Relaxed structures from a DFT study of an O vacancy near the interface of HfSiO4 on Si(001)

They can include metastable forms and reference structures, such as a clean host or a free molecule. Learned potentials proposed many of the starting structures, and made any amorphous part.

A reaction's end (H5Hf19O87Si123, charge +1), relaxed in r2SCAN:
234
Lattice="10.8885 0 0 0 10.8885 0 -1.2979 0.0441 32.6726" pbc="T T T"
O 1.131 4.02 0.027
O 9.267 1.413 0.071
Si 4.675 5.886 0.321
Si 0.141 5.258 0.504
Si 2.345 8.109 0.469
Si 5.645 10.286 0.497
Si 8.108 2.466 0.592
Si 7.416 8.675 0.648
Si 10.352 0.344 0.691
Si 2.199 2.942 0.694
Si 9.248 4.186 1.725
Si 6.337 6.919 1.744
Si 6.473 1.28 1.775
Si 3.777 4.226 1.817
Si 3.764 9.541 1.777
Si 9.162 9.605 1.897
Si 1.002 1.467 2.029
Si 1.077 6.845 1.973
Si 7.794 5.52 3.042
Si 5.149 2.764 3.092
Si 2.433 0.035 3.186
Si 5.053 8.203 3.249
Si 10.532 8.219 3.216
Si 7.831 0.07 3.29
Si 10.529 2.884 3.281
Si 2.455 5.514 3.312
Si 3.771 1.439 4.523
Si 6.506 4.132 4.482
Si 9.133 6.85 4.517
Si 9.19 1.468 4.608
Si 1.04 4.173 4.634
Si 1.049 9.578 4.554
Si 6.448 9.575 4.595
Si 3.773 6.872 4.671
Si 5.103 0.079 5.928
Si 10.582 0.075 5.912
Si 2.403 2.766 5.933
Si 7.829 2.816 5.94
Si 5.167 5.476 5.923
Si 10.523 5.534 5.927
Si 7.818 8.206 5.933
Si 2.382 8.242 5.969
Si 1.045 1.411 7.312
Si 6.475 1.434 7.285
Si 3.777 4.134 7.277
Si 9.198 4.159 7.315
Si 6.49 6.842 7.326
Si 1.004 6.879 7.296
Si 3.752 9.608 7.319
Si 9.208 9.588 7.259
Si 7.843 0.054 8.622
Si 2.397 5.506 8.617
Si 2.396 0.064 8.697
Si -0.323 2.783 8.665
Si 5.128 2.789 8.652
Si 7.851 5.501 8.703
Si -0.336 8.242 8.652
Si 5.116 8.224 8.67
Si 3.789 1.438 10.023
Si 9.18 1.407 10.007
Si 1.067 4.152 10.008
Si 3.733 6.855 10.02
Si 9.215 6.889 10.036
Si 1.026 9.569 10.038
Si 6.506 9.586 10.02
Si 6.472 4.13 10.05
Si -0.353 0.044 11.364
Si 5.151 0.074 11.374
Si 7.814 2.736 11.404
Si 2.455 2.818 11.375
Si -0.289 5.524 11.361
Si 5.103 5.509 11.391
Si 2.385 8.205 11.412
Si 7.851 8.227 11.413
Si 1.068 1.413 12.625
Si 9.214 4.147 12.654
Si 3.797 9.591 12.708
Si 6.457 1.39 12.838
Si 3.797 4.157 12.817
Si 1.036 6.841 12.813
Si 6.461 6.863 12.756
Si 9.199 9.595 12.793
Si -0.265 2.788 13.928
Si 2.409 0.074 13.999
Si 7.822 5.431 14.037
Si 5.137 8.278 14.132
Si 5.123 2.78 14.235
Si 2.436 5.509 14.196
Si -0.351 8.21 14.158
Si 7.819 10.9 14.208
Si 9.289 1.48 15.303
Si 1.027 4.066 15.416
Si 9.063 6.852 15.425
Si 1.122 9.598 15.403
Si 3.642 1.408 15.504
Si 3.829 6.902 15.542
Si 6.577 4.103 15.578
Si 6.495 9.522 15.68
Si -0.153 0.227 16.616
Si -0.525 5.332 16.582
Si 5.597 5.908 16.711
Si 8.334 2.998 16.809
Si 2.711 8.554 16.818
Si 4.874 10.815 16.824
Si 1.991 2.473 16.887
Si 7.299 7.571 16.884
O 9.333 4.24 17.257
O 0.877 1.305 17.389
O 3.822 9.667 17.532
H 9.96 10.372 17.639
O 0.297 6.207 17.678
O 5.343 0.83 18.117
O 8.194 2.086 18.131
H 5.221 5.557 18.103
O 2.053 8.232 18.289
O 2.363 3.005 18.374
O 7.619 7.557 18.502
Hf 0.574 7.18 19.316
O 3.141 0.653 19.637
Si 4.776 1.007 19.615
O 9.903 8.576 19.793
O -0.327 0.47 19.869
Hf 3.182 9.423 19.878
Hf 8.824 1.751 19.977
Hf 1.509 2.109 19.97
O 9.799 5.894 20.02
O 4.149 7.743 20.07
O 5.085 2.452 20.244
O -0.141 3.26 20.151
O 7.502 0.406 20.326
O 4.324 5.053 20.253
O 1.939 6.267 20.331
Hf 8.236 7.302 20.354
O 1.263 9.234 20.36
O 8.305 3.656 20.509
Si -0.237 9.857 20.524
O 5.195 10.54 20.48
Si 9.709 4.4 20.737
Si 3.515 6.384 20.724
Si 4.231 3.627 21.013
O 2.692 3.171 21.095
O 7.592 8.991 21.28
Si 6.615 10.36 21.441
O 7.033 6.251 21.668
O 1.39 0.965 21.917
O 3.17 9.759 22.07
O -0.631 9.919 22.093
O 9.314 1.678 22.166
O 9.986 4.738 22.307
O 3.64 6.596 22.307
O 9.288 7.363 22.372
O 4.905 3.891 22.498
O 5.728 9.23 22.625
Si 2.681 0.302 22.723
O 6.92 0.518 22.686
O 3.874 1.336 22.933
Si 7.996 1.633 23.173
Si 9.662 6.031 23.235
Hf 7.344 8.004 23.197
Hf -0.176 0.413 23.32
Hf 6.527 5.07 23.316
Hf 4.122 8.192 23.342
O 7.2 3.02 23.447
O 5.737 6.955 23.918
O 2.063 7.977 24.013
O 8.247 5.854 24.051
O 1.873 10.898 24.118
Hf 4.756 2.605 24.175
O 0.029 6.178 24.222
O 8.9 0.965 24.403
O 7.869 9.079 24.711
Si 1.36 6.783 24.883
O -0.203 10.008 24.972
O 5.739 1.154 25.054
O 5.682 4.394 25.186
O 2.463 5.623 25.175
O 3.181 3.091 25.306
O 3.943 9.13 25.268
Hf 1.723 9.408 25.686
Hf 8.887 10.275 25.821
Si 2.627 4.347 26.159
O 1.025 7.638 26.222
Si 5.952 1.019 26.625
Si 4.563 9.189 26.772
O 1.173 4.167 26.903
O 7.483 0.585 27.004
O -0.982 1.066 27.029
O 5.766 8.142 27.094
Hf 5.777 4.385 27.192
O 5.073 10.675 27.16
O 5.68 2.458 27.273
O 1.286 10.491 27.308
O 3.661 4.636 27.42
O 9.13 9.145 27.449
O 7.696 4.652 27.743
O 3.282 8.995 27.73
Si 0.287 0.653 27.889
O 1.222 1.915 28.403
Hf 8.487 1 28.735
Hf 0.672 3.991 28.736
O 5.271 6.168 28.705
Si 5.966 7.64 28.653
O 9.629 3.112 28.894
Si 8.646 8.821 28.941
Si 8.685 4.488 29.003
O 7.568 7.595 28.996
O 3.733 0.939 29.099
O -0.884 5.508 29.116
O -0.481 0.218 29.283
O 5.28 3.775 29.516
Si 2.414 1.666 29.582
Hf 3.738 5.04 29.639
O 1.638 5.633 29.603
O 5.201 8.662 29.637
O 7.994 10.16 29.562
O 7.178 1.988 29.746
Hf 3.659 9.881 29.663
O -0.854 8.445 29.842
O 2.444 3.276 29.886
O 7.763 4.439 30.34
O 1.953 8.617 30.264
Si 6.557 3.315 30.403
Hf 0.145 6.781 30.459
O 1.743 0.529 30.553
Hf 0.305 10.031 30.862
H 2.344 8.151 31.034
O 3.937 5.473 31.522
O 4.008 10.309 31.571
O -1.117 6.162 31.764
O 6.084 3.115 31.922
H 6.536 8.351 31.94
O -0.962 10.713 32.094
H 1.547 2.277 32.236
O 2.103 6.942 32.446

A reaction's end (H5Hf19O87Si123, charge +1), relaxed in r2SCAN:
234
Lattice="10.8885 0 0 0 10.8885 0 -1.2979 0.0441 32.6726" pbc="T T T"
O 1.084 4.136 0.027
O 9.224 1.424 0.092
Si 4.62 5.855 0.288
Si 2.336 8.082 0.435
Si 5.585 10.271 0.47
Si 8.086 2.492 0.609
Si 0.07 5.31 0.59
Si 7.372 8.679 0.636
Si 10.299 0.339 0.701
Si 2.125 3.001 0.669
Si 6.418 1.291 1.74
Si 6.269 6.93 1.725
Si 3.732 4.225 1.814
Si 9.202 4.195 1.784
Si 3.73 9.528 1.768
Si 9.103 9.612 1.906
Si 0.956 1.49 2.005
Si 1.054 6.891 1.986
Si 5.103 2.761 3.084
Si 7.727 5.539 3.051
Si 2.385 0.042 3.159
Si 10.48 8.238 3.224
Si 7.771 0.084 3.279
Si 10.502 2.885 3.304
Si 2.416 5.521 3.309
Si 5.009 8.205 3.254
Si 3.73 1.433 4.513
Si 6.455 4.133 4.482
Si 9.088 6.857 4.519
Si 1.007 9.595 4.55
Si 9.141 1.468 4.607
Si 1.009 4.182 4.644
Si 6.403 9.584 4.594
Si 3.731 6.875 4.674
Si 5.06 0.083 5.929
Si 10.539 0.082 5.913
Si 2.372 2.766 5.932
Si 7.788 2.822 5.939
Si 5.124 5.477 5.927
Si 10.482 5.54 5.928
Si 7.778 8.217 5.933
Si 2.341 8.252 5.965
Si 1.008 1.415 7.311
Si 6.437 1.436 7.285
Si 3.742 4.132 7.281
Si 9.161 4.161 7.315
Si 6.453 6.846 7.324
Si 0.967 6.885 7.294
Si 3.714 9.61 7.321
Si 9.172 9.59 7.262
Si 7.808 0.057 8.623
Si 2.361 5.508 8.616
Si 2.361 0.067 8.697
Si 5.097 2.79 8.656
Si 10.531 2.786 8.666
Si 7.817 5.504 8.703
Si 5.081 8.225 8.671
Si 10.519 8.245 8.655
Si 3.757 1.437 10.024
Si 9.15 1.407 10.008
Si 1.036 4.152 10.01
Si 3.702 6.853 10.02
Si 9.185 6.888 10.037
Si 0.996 9.568 10.041
Si 6.475 9.585 10.022
Si 6.444 4.13 10.052
Si -0.381 0.044 11.366
Si 5.121 0.072 11.376
Si 7.788 2.736 11.406
Si 2.427 2.817 11.378
Si -0.319 5.523 11.363
Si 5.074 5.507 11.392
Si 2.357 8.203 11.414
Si 7.823 8.226 11.414
Si 1.044 1.409 12.629
Si 9.19 4.142 12.658
Si 3.772 9.586 12.71
Si 6.431 1.387 12.839
Si 3.773 4.153 12.82
Si 1.012 6.836 12.814
Si 6.437 6.856 12.757
Si 9.175 9.592 12.793
Si -0.286 2.784 13.934
Si 2.386 0.069 14.004
Si 7.797 5.423 14.042
Si 5.117 8.273 14.131
Si 5.101 2.777 14.239
Si 2.413 5.504 14.198
Si -0.374 8.206 14.158
Si 7.796 10.896 14.207
Si 9.266 1.473 15.305
Si 1.012 4.056 15.423
Si 9.044 6.844 15.424
Si 1.101 9.586 15.406
Si 3.625 1.4 15.507
Si 3.812 6.896 15.541
Si 6.558 4.093 15.589
Si 6.48 9.512 15.679
Si -0.177 0.216 16.615
Si -0.54 5.327 16.581
Si 5.578 5.903 16.715
Si 8.322 2.988 16.823
Si 2.699 8.547 16.819
Si 4.864 10.805 16.821
Si 1.975 2.458 16.895
Si 7.288 7.561 16.89
O 9.316 4.238 17.259
O 0.858 1.292 17.378
O 3.813 9.658 17.525
H 9.935 10.367 17.642
O 0.286 6.207 17.669
O 5.345 0.813 18.115
O 8.203 2.076 18.145
H 5.195 5.554 18.104
O 2.053 8.22 18.292
O 2.355 2.975 18.384
O 7.622 7.542 18.503
Hf 0.583 7.159 19.318
O 3.154 0.633 19.646
Si 4.788 0.986 19.618
O 9.918 8.558 19.793
O -0.303 0.446 19.879
Hf 3.193 9.403 19.892
Hf 8.845 1.727 19.99
Hf 1.525 2.087 19.999
O 9.813 5.872 20.021
O 4.159 7.721 20.067
O 5.101 2.432 20.242
O -0.123 3.24 20.163
O 4.343 5.033 20.25
O 7.523 0.382 20.329
O 1.954 6.234 20.316
Hf 8.254 7.284 20.354
O 1.278 9.202 20.375
O 8.325 3.631 20.524
Si -0.221 9.833 20.536
O 5.214 10.521 20.482
Si 9.727 4.381 20.747
Si 3.525 6.36 20.721
Si 4.254 3.61 21.012
O 2.716 3.152 21.11
O 7.613 8.97 21.282
Si 6.634 10.339 21.446
O 7.067 6.222 21.667
O 1.408 0.936 21.935
O 3.19 9.734 22.075
O -0.612 9.888 22.104
O 9.344 1.64 22.175
O -0.876 4.723 22.314
O 3.64 6.573 22.303
O 9.316 7.346 22.372
O 4.935 3.873 22.495
O 5.752 9.209 22.625
Si 2.697 0.27 22.741
O 6.936 0.504 22.688
O 3.89 1.306 22.947
Si 8.025 1.605 23.182
Si 9.695 6.02 23.241
Hf 7.368 7.979 23.2
Hf -0.157 0.37 23.346
Hf 6.58 5.032 23.313
Hf 4.148 8.164 23.34
O 7.271 3.019 23.427
O 5.761 6.925 23.906
O 2.1 7.961 24.037
O 8.28 5.848 24.06
O 1.892 10.866 24.136
Hf 4.744 2.608 24.168
O 0.066 6.162 24.224
O 8.914 0.917 24.412
O 7.893 9.04 24.724
Si 1.391 6.767 24.899
O 5.803 1.223 25.045
O -0.18 9.971 24.998
O 5.719 4.373 25.186
O 2.502 5.612 25.194
O 3.997 9.133 25.235
O 3.185 3.073 25.313
Hf 1.775 9.383 25.73
Hf 8.913 10.222 25.846
Si 2.661 4.335 26.177
O 1.046 7.615 26.239
Si 5.987 1.038 26.613
Si 4.585 9.235 26.747
O 1.211 4.184 26.932
O 7.487 0.525 27.007
O -0.991 1.076 27.024
O 5.799 8.221 27.126
O 5.029 10.741 27.099
Hf 5.851 4.396 27.189
O 5.792 2.465 27.315
O 1.282 10.519 27.301
O 3.72 4.589 27.422
O 9.126 9.116 27.501
O 3.261 8.995 27.638
O 7.771 4.717 27.751
Si 0.287 0.682 27.88
O 1.216 1.93 28.433
O 5.302 6.15 28.635
Hf 8.484 0.994 28.726
Si 5.937 7.65 28.662
Hf 0.729 4.029 28.771
O 9.692 3.165 28.868
Si 8.791 4.555 28.986
Si 8.633 8.813 29.002
O 3.622 0.773 29.131
O 7.519 7.615 29.074
O -0.774 5.55 29.216
O -0.497 0.23 29.267
O 5.389 3.806 29.518
Si 2.393 1.638 29.621
Hf 3.804 5.023 29.625
O 1.761 5.685 29.581
O 7.975 10.179 29.576
O 5.053 8.557 29.655
Hf 3.453 9.706 29.693
O 7.303 2.057 29.816
O 2.518 3.263 29.877
O -0.923 8.426 29.944
O 1.678 8.65 30.109
O 7.863 4.537 30.349
Si 6.658 3.386 30.425
Hf 0.477 6.995 30.497
O 1.639 0.635 30.67
Hf 0.263 10.074 30.851
H 8.836 5.912 31.222
O 3.954 5.453 31.523
O 3.874 10.227 31.573
O 9.549 6.253 31.799
O 6.151 3.226 31.937
H 6.507 8.347 31.935
O -1.033 10.676 32.126
H 1.443 2.382 32.177
O 1.964 6.814 32.384

A reaction's end (H5Hf19O87Si123, charge +1), relaxed in r2SCAN:
234
Lattice="10.8885 0 0 0 10.8885 0 -1.2979 0.0441 32.6726" pbc="T T T"
O 1.219 4.017 0.01
O 9.291 1.487 0.122
Si 0.304 5.328 0.413
Si 4.862 5.846 0.399
Si 5.644 10.282 0.481
Si 8.158 2.562 0.637
Si 2.405 8.354 0.57
Si 7.471 8.727 0.632
Si 10.35 0.378 0.705
Si 2.285 2.952 0.692
Si 6.504 1.317 1.747
Si 9.373 4.267 1.706
Si 6.476 6.947 1.778
Si 3.824 4.249 1.858
Si 1.181 6.904 1.941
Si 3.871 9.597 1.916
Si 9.191 9.642 1.926
Si 1.071 1.472 2.008
Si 5.21 2.787 3.11
Si 7.915 5.551 3.068
Si 2.493 0.09 3.241
Si 10.599 8.247 3.204
Si 7.851 0.106 3.292
Si 10.612 2.914 3.259
Si 2.504 5.559 3.325
Si 5.15 8.205 3.297
Si 6.581 4.16 4.482
Si 9.22 6.888 4.541
Si 3.831 1.488 4.563
Si 9.244 1.503 4.588
Si 1.101 4.196 4.641
Si 1.103 9.604 4.565
Si 6.518 9.599 4.629
Si 3.837 6.889 4.695
Si 5.153 0.098 5.948
Si 10.625 0.103 5.909
Si 7.89 2.837 5.942
Si 5.23 5.488 5.936
Si 10.588 5.553 5.942
Si 2.459 2.805 5.96
Si 7.893 8.235 5.956
Si 2.437 8.265 5.98
Si 1.09 1.434 7.316
Si 6.533 1.454 7.292
Si 3.838 4.159 7.3
Si 9.25 4.179 7.323
Si 1.064 6.898 7.31
Si 6.547 6.864 7.333
Si 3.799 9.629 7.335
Si 9.269 9.617 7.278
Si 7.891 0.072 8.635
Si 2.45 5.526 8.634
Si 2.436 0.082 8.705
Si -0.279 2.799 8.674
Si 5.181 2.801 8.664
Si 7.898 5.516 8.712
Si 5.163 8.238 8.678
Si -0.283 8.259 8.663
Si 9.223 1.424 10.02
Si 3.832 1.452 10.029
Si 1.112 4.166 10.015
Si 3.78 6.873 10.034
Si 9.26 6.904 10.042
Si 6.549 9.601 10.028
Si 6.518 4.145 10.06
Si 1.071 9.583 10.051
Si -0.318 0.051 11.373
Si 5.186 0.081 11.381
Si 7.852 2.746 11.415
Si 2.493 2.825 11.38
Si -0.251 5.534 11.366
Si 5.14 5.516 11.401
Si 2.424 8.216 11.425
Si 7.887 8.236 11.418
Si 1.103 1.42 12.629
Si 9.25 4.157 12.661
Si 3.832 9.601 12.718
Si 6.489 1.397 12.845
Si 3.829 4.162 12.824
Si 1.07 6.849 12.82
Si 6.494 6.87 12.761
Si 9.231 9.601 12.799
Si -0.235 2.79 13.931
Si 2.436 0.078 14.006
Si 7.848 5.434 14.04
Si 5.163 8.28 14.138
Si 5.146 2.779 14.242
Si 2.461 5.507 14.201
Si -0.326 8.211 14.164
Si 7.845 10.901 14.213
Si 9.316 1.481 15.303
Si 1.051 4.064 15.424
Si 9.084 6.853 15.429
Si 1.146 9.599 15.406
Si 3.661 1.408 15.515
Si 3.85 6.899 15.544
Si 6.6 4.102 15.577
Si 6.516 9.523 15.684
Si -0.135 0.223 16.62
Si -0.512 5.324 16.581
Si 5.616 5.903 16.711
Si 8.35 2.991 16.808
Si 2.722 8.543 16.822
Si 4.884 10.801 16.827
Si 2.004 2.47 16.902
Si 7.314 7.569 16.881
O 9.35 4.23 17.259
O 0.889 1.3 17.407
O 3.835 9.649 17.531
H 9.971 10.36 17.631
O 0.305 6.202 17.675
O 5.34 0.815 18.124
O 8.194 2.071 18.122
H 5.242 5.555 18.104
O 2.055 8.221 18.29
O 2.363 2.999 18.391
O 7.614 7.55 18.5
Hf 0.554 7.178 19.315
O 3.115 0.631 19.627
Si 4.749 0.987 19.613
O 9.876 8.562 19.792
O -0.356 0.453 19.867
Hf 3.163 9.402 19.886
Hf 8.795 1.73 19.978
Hf 1.478 2.08 19.965
O 9.781 5.88 20.01
O -0.163 3.24 20.144
O 4.126 7.722 20.09
O 5.053 2.435 20.233
O 4.28 5.034 20.235
O 7.466 0.388 20.319
O 1.905 6.258 20.337
O 1.234 9.22 20.346
Hf 8.216 7.285 20.354
O 8.283 3.64 20.494
Si -0.265 9.841 20.525
O 5.159 10.518 20.482
Si 9.688 4.384 20.724
Si 3.48 6.362 20.73
Si 4.19 3.607 20.991
O 2.657 3.141 21.098
O 7.56 8.972 21.278
Si 6.582 10.339 21.438
O 7.002 6.226 21.653
O 1.349 0.93 21.922
O 3.123 9.719 22.074
O -0.661 9.891 22.092
O 9.283 1.649 22.16
O 9.956 4.718 22.297
O 3.597 6.556 22.315
O 9.255 7.34 22.371
O 4.871 3.87 22.472
O 5.689 9.204 22.619
Si 2.631 0.26 22.731
O 6.88 0.503 22.679
O 3.833 1.287 22.916
Si 7.962 1.614 23.165
Si 9.624 6.005 23.231
Hf 7.304 7.98 23.193
Hf -0.218 0.378 23.334
Hf 6.497 5.042 23.29
Hf 4.083 8.162 23.34
O 7.186 3.016 23.415
O 5.701 6.927 23.908
O 8.207 5.83 24.042
O 2.02 7.936 24.038
Hf 4.693 2.586 24.132
O 1.827 10.858 24.131
O -0.016 6.14 24.229
O 8.856 0.939 24.398
O 7.813 9.064 24.702
Si 1.313 6.74 24.897
O 5.723 1.192 25.026
O -0.257 9.974 24.987
O 5.616 4.363 25.155
O 2.411 5.576 25.194
O 3.899 9.108 25.241
O 3.118 3.036 25.265
Hf 1.678 9.362 25.722
Hf 8.827 10.252 25.826
Si 2.561 4.271 26.14
O 0.967 7.585 26.242
Si 5.893 1.02 26.597
O 1.097 4.057 26.849
Si 4.49 9.201 26.754
O 7.416 0.584 26.981
O -1.062 1.036 27.025
Hf 5.712 4.356 27.145
O 5.66 8.142 27.131
O 4.994 10.685 27.089
O 5.612 2.433 27.298
O 3.579 4.524 27.42
O 1.122 10.371 27.362
O 8.958 9.115 27.465
O 7.641 4.609 27.649
O 3.169 8.996 27.654
Si 0.172 0.589 27.913
O 1.153 1.827 28.404
O 5.195 6.053 28.614
Hf 8.383 0.991 28.733
Hf 0.63 3.901 28.688
Si 5.795 7.568 28.663
O 9.58 3.106 28.851
Si 8.647 4.487 28.894
O -0.92 5.508 28.91
Si 8.44 8.83 28.958
O 3.586 0.704 29.123
O 7.38 7.591 29.052
O -0.623 0.216 29.306
O 1.618 5.554 29.504
O 7.78 10.181 29.535
Si 2.336 1.549 29.591
O 5.25 3.728 29.576
Hf 3.689 4.938 29.626
O 4.886 8.426 29.68
Hf 3.336 9.651 29.727
O 7.188 2.022 29.829
O 2.418 3.171 29.862
O -1.088 8.464 29.868
Hf 0.129 6.84 30.111
O 1.594 8.49 30.177
O 7.754 4.515 30.255
Si 6.576 3.371 30.433
O 1.605 0.476 30.596
Hf 0.19 9.965 30.866
O 3.881 5.488 31.513
O -0.83 6.194 31.649
O 3.841 10.152 31.608
H 2.591 7.469 31.697
H 6.598 8.384 31.932
O 6.155 3.257 31.977
O -1.098 10.691 32.074
H 1.686 2.298 32.261
O 2.347 7.139 32.584

A reaction's end (H5Hf19O87Si123, charge +1), relaxed in r2SCAN:
234
Lattice="10.8885 0 0 0 10.8885 0 -1.2979 0.0441 32.6726" pbc="T T T"
O 1.269 4.031 0.013
O 3.625 6.96 0.04
O 9.328 1.45 0.123
Si 0.353 5.333 0.439
Si 4.827 5.858 0.395
Si 5.704 10.298 0.521
Si 8.199 2.538 0.63
Si 10.387 0.346 0.723
Si 2.328 2.954 0.702
Si 7.497 8.701 0.653
Si 2.688 8.047 0.867
Si 9.407 4.25 1.706
Si 6.557 1.309 1.786
Si 6.489 6.912 1.776
Si 3.881 4.218 1.878
Si 9.221 9.615 1.944
Si 1.107 1.46 2.004
Si 3.965 9.619 1.978
Si 1.165 6.815 2.076
Si 5.237 2.757 3.141
Si 7.937 5.531 3.07
Si 2.511 0.073 3.261
Si 7.894 0.082 3.321
Si 10.644 2.892 3.265
Si 5.213 8.174 3.333
Si 10.605 8.229 3.259
Si 2.553 5.478 3.387
Si 6.612 4.14 4.497
Si 3.86 1.457 4.589
Si 9.281 1.486 4.606
Si 9.229 6.854 4.571
Si 1.13 9.585 4.592
Si 1.125 4.146 4.682
Si 3.87 6.865 4.716
Si 6.56 9.577 4.663
Si -0.234 0.086 5.933
Si 5.181 0.071 5.972
Si 2.487 2.764 5.994
Si 7.92 2.817 5.956
Si 5.263 5.467 5.956
Si 10.612 5.524 5.963
Si 2.467 8.241 5.998
Si 7.919 8.206 5.99
Si 1.116 1.405 7.348
Si 6.559 1.436 7.305
Si 3.864 4.138 7.314
Si 9.274 4.157 7.344
Si 1.088 6.876 7.322
Si 9.297 9.597 7.297
Si 6.569 6.841 7.361
Si 3.825 9.605 7.356
Si 7.915 0.053 8.647
Si 2.474 5.506 8.645
Si 2.462 0.054 8.728
Si -0.256 2.778 8.694
Si 5.207 2.782 8.677
Si 7.923 5.493 8.732
Si -0.256 8.239 8.677
Si 5.184 8.216 8.699
Si 3.857 1.434 10.041
Si 9.243 1.405 10.034
Si 1.134 4.151 10.026
Si 3.798 6.853 10.05
Si 6.572 9.584 10.039
Si 6.538 4.126 10.075
Si 9.283 6.887 10.054
Si 1.093 9.561 10.069
Si -0.299 0.032 11.383
Si 5.209 0.064 11.391
Si 7.871 2.728 11.426
Si 2.515 2.81 11.386
Si -0.229 5.519 11.376
Si 5.16 5.499 11.412
Si 2.443 8.196 11.44
Si 7.908 8.22 11.427
Si 1.122 1.407 12.629
Si 9.267 4.145 12.664
Si 3.851 9.586 12.724
Si 3.845 4.147 12.831
Si 1.086 6.835 12.832
Si 6.511 6.86 12.768
Si 9.247 9.585 12.809
Si 6.508 1.381 12.854
Si -0.218 2.776 13.927
Si 2.453 0.066 14.004
Si 7.866 5.425 14.042
Si 5.178 8.267 14.146
Si 5.161 2.765 14.243
Si 2.477 5.495 14.207
Si -0.311 8.199 14.174
Si 7.862 10.886 14.221
Si 9.333 1.471 15.3
Si 1.06 4.055 15.418
Si 9.096 6.843 15.439
Si 1.161 9.595 15.405
Si 3.672 1.398 15.512
Si 6.609 4.097 15.568
Si 3.861 6.889 15.55
Si 6.526 9.516 15.691
Si -0.116 0.221 16.621
Si -0.502 5.308 16.585
Si 5.626 5.889 16.712
Si 8.352 2.984 16.788
Si 2.729 8.535 16.821
Si 4.889 10.795 16.829
Si 2.018 2.47 16.891
Si 7.316 7.56 16.878
O 9.359 4.211 17.258
O 0.903 1.301 17.417
O 3.838 9.645 17.534
H 9.988 10.347 17.622
O 0.319 6.178 17.683
O 5.335 0.821 18.122
O 8.168 2.055 18.091
H 5.26 5.535 18.105
O 2.047 8.217 18.281
O 2.375 3.016 18.374
O 7.599 7.546 18.499
Hf 0.544 7.181 19.309
O 3.101 0.639 19.61
Si 4.732 0.997 19.604
O -0.386 0.462 19.83
O 9.855 8.564 19.768
Hf 8.768 1.733 19.946
Hf 1.46 2.091 19.928
Hf 3.149 9.41 19.874
O 9.765 5.889 19.999
O -0.182 3.249 20.123
O 4.12 7.733 20.067
O 5.035 2.444 20.229
O 4.263 5.046 20.227
O 7.447 0.386 20.3
O 1.895 6.281 20.349
O 1.213 9.239 20.318
O 8.26 3.647 20.447
Hf 8.2 7.289 20.351
Si -0.29 9.852 20.487
O 5.137 10.528 20.475
Si 9.662 4.387 20.701
Si 3.476 6.382 20.722
Si 4.166 3.618 20.979
O 2.632 3.152 21.074
O 7.527 8.976 21.272
Si 6.558 10.349 21.425
O 6.978 6.235 21.654
O 1.32 0.943 21.869
O 9.252 1.666 22.124
O 3.1 9.731 22.056
O -0.699 9.907 22.05
O 9.907 4.715 22.278
O 3.607 6.584 22.305
O 9.237 7.346 22.363
O 4.834 3.886 22.468
O 5.658 9.216 22.623
Si 2.597 0.277 22.687
O 6.845 0.528 22.654
O 3.791 1.307 22.903
Si 7.931 1.64 23.131
Si 9.598 6.004 23.218
Hf 7.272 7.98 23.179
Hf -0.261 0.405 23.277
Hf 6.474 5.046 23.294
O 7.186 3.055 23.372
Hf 4.062 8.174 23.359
O 5.675 6.943 23.92
O 8.184 5.847 24.04
O 1.969 7.94 23.976
Hf 4.626 2.619 24.125
O 1.775 10.883 24.077
O -0.027 6.113 24.203
O 8.821 0.962 24.36
O 7.765 9.076 24.685
Si 1.291 6.745 24.863
O -0.317 9.975 24.908
O 5.706 1.252 24.996
O 5.597 4.372 25.154
O 2.417 5.613 25.179
O 3.068 3.061 25.268
O 3.795 9.088 25.296
Hf 1.588 9.384 25.621
Hf 8.783 10.27 25.779
Si 2.556 4.318 26.144
O 0.93 7.604 26.195
Si 5.852 1.048 26.565
Si 4.404 9.242 26.806
O 7.368 0.566 26.946
O 9.806 1.103 26.942
O 1.088 4.137 26.854
O 4.892 10.755 27.027
Hf 5.711 4.386 27.157
O 5.621 8.227 27.166
O 1.132 10.465 27.229
O 5.629 2.459 27.292
O 3.589 4.552 27.409
O 8.961 9.143 27.418
O 7.643 4.654 27.675
Si 0.185 0.68 27.795
O 3.159 9.015 27.793
O 1.176 1.878 28.35
O 5.18 6.103 28.621
Hf 8.367 1.036 28.659
Hf 0.643 3.952 28.693
Si 5.777 7.619 28.684
O 9.591 3.135 28.828
Si 8.662 4.521 28.912
Si 8.446 8.848 28.91
O -0.899 5.535 28.969
O 7.376 7.627 29.022
O -0.615 0.273 29.188
O 3.578 0.698 29.165
O 1.643 5.604 29.502
O 7.831 10.22 29.5
Si 2.336 1.582 29.571
O 5.278 3.766 29.559
Hf 3.705 4.976 29.662
O 7.198 2.043 29.793
O 2.422 3.204 29.842
O -1.089 8.469 29.817
O 4.92 8.461 29.757
Hf 3.34 9.649 29.82
Hf 0.189 6.886 30.153
O 1.514 8.601 30.211
O 7.778 4.521 30.279
Si 6.59 3.383 30.427
O 1.546 0.571 30.59
Hf 0.12 10.073 30.711
O 3.917 5.423 31.543
O -0.753 6.28 31.724
O 3.845 10.245 31.669
O 6.182 3.215 31.969
H 6.637 8.379 31.951
O -1.057 10.63 32.101
H 1.726 2.305 32.268
H 0.537 8.742 32.453
